DFT results

Formula, Space group, System, experiment, Method, Remark, Surface energy [J/m^2]
Sn2STe (010), Cm, 6.4 Å thick film, -, DFT (PBE), doubtful: it includes the strain energy of another functional's geometry, 0.30
indium(III) phosphide (InP), -, "(110) surface, 12.5 Å thick film", "surface energy = 0.86 J/m² (single crystal, (110) face, indentation bend fracture)", r2SCAN meta-GGA, doubtful: it includes the strain energy of another functional's geometry, 0.72
molybdenum (Mo), -, "(111) surface, 6.3 Å thick film", "Mo (bcc, Im-3m): mean surface energy = 2.2 J/m²", DFT (PBEsol), -, 3.48
PtPdGeSi (010), P2_1/m, 3.6 Å thick film, -, DFT (PBEsol), -, 1.21
CoNi, P-6m2, "(11-20) surface, 8.6 Å film", -, DFT (PBEsol), -, 2.93
titania-II (100), -, 4.5 Å thick film, "TiO2 (rutile, P42/mnm): mean surface energy = 2.2 J/m² (calorimetry)", r2SCAN meta-GGA, -, 1.36
TiWO4 (100), I-4m2, 3.9 Å thick film, -, AM05, doubtful: it includes the strain energy of another functional's geometry, 0.84
RuNi2Si6 (110), Immm, 12.7 Å thick film, -, RPBE, doubtful: it includes the strain energy of another functional's geometry, 1.07
Cd2STe (11-20), P3m1, 6.5 Å thick film, -, PBE+D3(BJ), doubtful: it includes the strain energy of another functional's geometry, 0.38
manganese(II) tungstate (MnWO4), P2/c, "(001) surface, 5.0 Å thick film", -, DFT (PBEsol), -, 0.86
MnNbSi2 (001), P2_1, 14.3 Å thick film, -, r2SCAN meta-GGA, doubtful: it includes the strain energy of another functional's geometry, 2.15
cadmium metastannate (CdSnO3), C2/m, "(001) surface, 14.4 Å thick film", -, DFT (PBEsol), doubtful: it includes the strain energy of another functional's geometry, 0.99
NiZnSn2 (10-10), P-3m1, 10.8 Å thick film, -, DFT (PBE), doubtful: it includes the strain energy of another functional's geometry, 0.74
Ge2SSe (010), Cm, 3.8 Å thick film, -, RPBE, doubtful: it includes the strain energy of another functional's geometry, -0.05
cotunnite-type calcium hydride (010), Pnma, 5.4 Å thick film, -, r2SCAN meta-GGA, -, 0.75
Fe2CoPd (110), P4/mmm, 5.7 Å thick film, -, DFT (PBE), doubtful: it includes the strain energy of another functional's geometry, 1.94